DFT results

Formula & Symmetry & Case & Method & Remark & CBM effective mass [m₀] \\
\hline
Rb2KAu3Bi2 & R-3m & +1.5% shear strain between [0001] and [11-20] & PBEsol & - & 0.24 \\
BaNb$_{2}$O$_{6}$ & Pmma, No. 51 & under biaxial strain of +1.6% in the (010) plane, other dimensions fixed & EV93 & doubtful: the result may have an error that comes from the set-up or the analysis & 0.66 \\
ThTeF$_{2}$ & Pmmn, No. 59 & - & HSE06 & - & 0.89 \\
Sr$_{2}$Ca$_{2}$AsBiO & I4mm, No. 107 & (110) plane strained biaxially by -3% & r2SCAN & - & 0.22 \\
ZrS$_{3}$ & Cmcm, No. 63 & uniaxially strained by +0.5% along [001] & rev-vdW-DF2 & - & 0.76 \\
TiZrSnS$_{6}$ & R3, No. 146 & - & r2SCAN+rVV10 & - & 0.77 \\
Pb4CdS4Te & I4/m & - & r2SCAN & - & 0.23 \\
LiLuPtGe & F-43m, No. 216 & - & MS1 & doubtful: the gap is so narrow that the bands may be inverted & 0.17 \\
CdPb4Se5 & I4/mmm & - & HSE12s & - & 0.21 \\
C$_{10}$H$_{6}$Cl$_{2}$N$_{2}$S$_{2}$ & P-1, No. 2 & - & HSE06+D3 & - & 1.04 \\
Al$_{2}$TeS$_{4}$ & C2/m, No. 12 & [010], [100] shear strain component = +1.5% & rev-vdW-DF2 & - & 0.38 \\
C$_{4}$H$_{3}$As$_{3}$ & Pc, No. 7 & - & HSE06+D3 & doubtful & 1.84 \\